DFT results

r2SCAN+rVV10 run on RuCoCu2Al6 (P3m1, no. 156), neutral missing Cu atom (v_Cu) (next to 8 Al and 3 Co), relative to the pure elements, supercell of 30 atoms finished: E_f = 1.45 eV
r2SCAN meta-GGA run on VW2Ge3Si3 (I4mm), (110) surface, 9.1 Å film finished: specific surface energy = 2.07 J/m2